First-principles data

formula; symmetry; method; E_form [eV/atom]
AlHf2TaO8; I-42m; DFT (PBEsol); -3.21
Na2FeRhO4; P2/m; r2SCAN+U; -1.61